Calculations on triclinic Au1 F5 Pd1 (#2) with HSE06 yield a theoretical bandgap energy of 2.21 eV.